Computed values

Formula; System; Theory; Remark; Result
amorphous In-Ga-Zn-O (In:Ga:Zn = 1:1:2); "O atom (bonded to 1 In, 1 Ga and 1 Zn; 3.05 Å from the defect) at an O vacancy holding one H (charge +1; as H on metal; the missing O was bonded to 1 Ga and 3 Zn; nearest metals Zn at 1.8 Å, Zn at 1.8 Å, Zn at 2.2 Å, Ga at 2.7 Å and Zn at 3.3 Å)"; LAK on r2SCAN geometries; "such values missed their lab check; a learned potential made the glass"; quadrupole coupling C_Q of ¹⁷O 3.68 MHz
amorphous In-Ga oxide (In:Ga = 2:1); O atom (bonded to 3 In and 1 Ga at 1.87 to 2.39 Å), defect-free, quenched sample 5; r2SCAN with semicore states; "such values missed their lab check; a learned potential made the glass"; quadrupole coupling C_Q of ¹⁷O 2.17 MHz
amorphous In-Ga oxide (In:Ga = 1:5); "O atom (of a hydroxyl; neighbours Ga at 1.87 Å (which has 5 O), Ga at 2.14 Å (5 O); H at 0.971 Å; 0.97 Å from the defect) at interstitial H (charge -1; as a hydroxyl; nearest metals Ga at 2.3 Å, Ga at 2.8 Å, Ga at 2.8 Å, Ga at 2.8 Å and Ga at 3.2 Å)"; DFT (r2SCAN); "such values missed their lab check; a learned potential made the glass; the structure isn't a minimum in HSE06; metals trap two of the electrons, and in HSE06 such forms are almost never as stable as charge +1; the sign means little, as η is near 1"; "quadrupole coupling C_Q of ¹⁷O 6.33 MHz; field-gradient asymmetry η 0.92"
amorphous In-Ga-Zn-O (In:Ga:Zn = 1:4:1); O atom (bonded to 3 Ga at 1.85 to 2.09 Å) (the higher in coupling of 2 such), melt-quench model no. 8, without defects; LAK on r2SCAN geometries; "such values missed their lab check; a learned potential made the glass"; quadrupole coupling C_Q of ¹⁷O 4.17 MHz